| Compound | Symmetry | Case | Functional | Minimum C–Mg interatomic distance in charge state -2 [Å] | Distance of the C atom from the lattice site, charge -2 [Å] |
|---|---|---|---|---|---|
| Mg3CdTe4 (magnesium cadmium telluride) | P-43m | C incorporated on the Cd sublattice (CCd), an ordered alloy | DFT-HSE06 | 2.19 | 2.22 |